r²SCAN predicts that monoclinic Ag3Zn3Ga2 in C2/m, No. 12 has a modulus of elasticity in shear of 20.1 GPa, a Young's modulus (Y) of 55.7 GPa, a Poisson's ratio ν of 0.39, a density of 8.47 g/cm3, a hydrostatic bulk modulus of 76.3 GPa and a universal elastic anisotropy (AU) of 5.9.